Computed values

In4Au4TeSe7 (Pm) / DFT-LDA (remark: doubtful: it includes the strain energy of another functional's geometry) / mixing energy relative to AuInTe2 and AuInSe2 in the I-42m structure 3.045 meV per atom
In4Au4Te7Se (Cm) / HSE06 hybrid DFT / mixing energy relative to AuInTe2 and AuInSe2 in the I-42m structure 2.982 meV per atom